Simulation summary

Co7NiSi16 (Fm-3m, no. 225), isolated In solute atom by r2SCAN -> enthalpy of solution of In 1.72 eV, indium solution energy E_sol at saturation 1.72 eV, In-induced volume change per dopant atom 10.6 Å³
Pd5Se2 (111) (C2/c, no. 15) by r2SCAN (remark: on (111), next to Pd) -> energy barrier for H2O dissociation from the molecularly adsorbed state (r²SCAN) 1.70 eV, energy barrier for dissociating gaseous H2O on the surface (r²SCAN) 1.24 eV, adsorption energy ΔE_ads of H2O dissociated into neighboring fragments, calculated with r2SCAN 0.99 eV, H2O dissociation TS energy (r2SCAN) 1.244 eV